alpha-Sr2VO4 (under biaxial strain of -1.5% in the (001) plane) was studied in r²SCAN, where its density of states within about 0.2 eV of the Fermi energy equals 0.217 states/eV per atom, its spin polarization near the Fermi level equals 95.07 %, its maximum spin magnetic moment on a single atom equals 0.995 μB, its E(ε) − E(0) equals 5.892 meV per atom and its mean in-plane normal stress in the tension-positive convention equals -4.921 GPa.
SnSi8C in R3m was studied in GFN1-xTB (tight binding), where its density of states within about 0.2 eV of the Fermi energy equals 0.222 states/eV per atom.
Within r²SCAN, an ultrathin sheet of As2Se3 (+2.4% in-plane biaxial strain) (remark: without LO-TO splitting) is found to have a highest phonon wavenumber at q = 0 (without LO–TO splitting) of 261 cm⁻¹.
HgMn2Zn2STe4 in No. 1 was studied in SevenNet-0 (machine-learned potential) (remark: without LO-TO splitting), where its highest phonon wavenumber at q = 0 (without LO–TO splitting) equals 269 cm⁻¹.
Within rev-vdW-DF2, GePbMg2O4 in No. 25 is found to have an average volume per atom of 16.9 Å³/atom.
Within r²SCAN, ScTi2FeO6 in No. 146 is found to have a density ρ of 4.547 g/cm³, an avg. NN distance rNN of 1.969 Å, a lattice parameter a of 5.167 Å, a c-axis lattice parameter of 13.87 Å and an average Fe-site bond length (6 nearest neighbors) of 2.125 Å.
VRe in No. 166 was studied in PBEsol+DMFT, where its largest lasting magnetic moment of any d shell in the paramagnetic regime equals 0.151 μB, its maximum instantaneous local moment of a d shell equals 1.776 μB and its effective mass enhancement equals 1.145.
Within MACE-MPA-0 (machine-learned potential), TaMnPd6 in No. 123 is found to have a K0 of 189 GPa.
CI2Se4 in No. 33 was studied in rVV10 (remark: doubtful: it relaxed to a cell whose proportions differ from the given one's by over 8%), where its E_f equals 0.10 eV/atom.
Sb3Se4 in P63/m was studied in PET-OMAD-S (machine-learned potential), where its average volume per atom equals 26.5 Å³/atom.
RuGe in No. 12 (+2% strain along [001], no Poisson relaxation) was studied in GGA-PBEsol, where its density of states within about 0.2 eV of the Fermi energy equals 0.763 states/eV per atom.
In2Al2PAs3 in No. 65 was studied in r²SCAN, where its calculated electronic band gap equals 0.00 eV.
Within LDA, Cu3Au-type Ni3In is found to have a magnetic moment per atom of 0.16 Bohr magnetons per atom.
Within GGA-PBEsol, Ir3Ni3Cd2 in No. 47 is found to have a magnetic moment per atom of 0.03 Bohr magnetons per atom.
Within HSE06, HfCo3B2 in No. 191 (with the lattice vectors of VCo3B2) is found to have a density of states within about 0.2 eV of the Fermi energy of 0.168 states/eV per atom, a spin polarization near the Fermi level of 50.95 % and a maximum spin magnetic moment on a single atom of 0.478 μB.
Within revTPSS, CaY3Al8 in R3m is found to have a density of states within about 0.4 eV of the Fermi energy of 0.539 states/eV per atom.
Ir2Sb5O12 in No. 12 (with the lattice vectors of Ir2Bi5O12) was studied in GGA-PBEsol, where its avg. NN distance rNN equals 2.075 Å and its mean first-shell distance at the Sb site equals 2.425 Å.
Cs2PF6 in No. 225 was studied in GGA-PBEsol (remark: without LO-TO splitting), where its highest phonon wavenumber at q = 0 (without LO–TO splitting) equals 513 cm⁻¹.
In6GaAlN8 in No. 156 (under biaxial strain of +1.2% in the (0001) plane) was studied in HSE06@PBE, where its calculated electronic band gap equals 1.24 eV.
ZrTiVTe6 in No. 8 was studied in r2SCAN+D3(BJ) (remark: not the ground state), where its average volume per atom equals 28.7 Å³/atom.
Within r²SCAN, TaNbSi2P2 in No. 6 (remark: doubtful: the cell's symmetry or starting geometry may have kept it from a lower structure) is found to have an average volume per atom of 16.6 Å³/atom.
CTe2 in P42/mnm (at 0.5 GPa) was studied in r2SCAN+D3(BJ), where its lattice parameter a equals 5.777 Å, its c-axis lattice parameter equals 6.099 Å, its density ρ equals 4.360 g/cm³, its avg. NN distance rNN equals 1.899 Å and its mean first-shell distance at the Te site equals 1.899 Å.
Rh2AgGe in No. 225 was studied in r²SCAN, where its density ρ equals 11.06 g/cm³, its avg. NN distance rNN equals 2.661 Å, its lattice parameter a equals 6.145 Å and its average Ag-site bond length (8 nearest neighbors) equals 2.661 Å.
When InN (rocksalt, Fm-3m) at ambient pressure is measured, the bulk modulus is 170 GPa. rock-salt InN in Fm-3m (at 1 GPa) was studied in vdW-DF-C09, where its K0 equals 173 GPa.